First-principles data

Compound  Symmetry  Theory  Remark  Result  experiment
B3 aluminum phosphide  -  RPBE  -  εs 10.3  static permittivity 9.8 (300 K)
rhombohedral ordered GeS0.75Te0.25  R-3m  DFT-LDA  doubtful: it includes the strain energy of another functional's geometry  E_form -0.24 eV per atom  -
tetragonal WNbSi4  I41/amd  DFT (PBEsol)  -  near-Fermi-level density of states (DOS, window half-width ≈ 0.4 eV) 0.269 states/eV per atom  -
trigonal Hg3In2S6  P3m1  rev-vdW-DF2  -  crystal density 6.091 g/cc; nearest-neighbor distance averaged over all atoms 2.544 angstrom; a 4.114 angstrom; lattice parameter c 19.05 angstrom; mean distance between the mercury site and the 4 closest atoms 2.567 angstrom  -